Computed values

1. InGeTe2 (space group R-3m, #166): r²SCAN+SOC average DOS within approximately ±0.2 eV of the Fermi level 0.386 states/eV per atom, ⟨vF⟩ 7.606 10⁵ m/s
2. D022 VAl3 (space group I4/mmm): LDA average DOS within approximately ±0.2 eV of the Fermi level 0.242 states/eV per atom, ⟨vF⟩ 2.059 10⁵ m/s
3. CaAg2InS4 (space group I-42m): r2SCAN average DOS within approximately ±0.2 eV of the Fermi level 0.158 states/eV per atom
4. ZrMoGe2Sb2 (space group P4mm, #99): rSCAN average DOS within approximately ±0.2 eV of the Fermi level 0.307 states/eV per atom